{"compound": "TiNbCSi", "space_group": "R3m", "method": "PBE", "remark": "doubtful: it includes the strain energy of another functional's geometry", "formation energy per atom [eV/atom]": -0.60}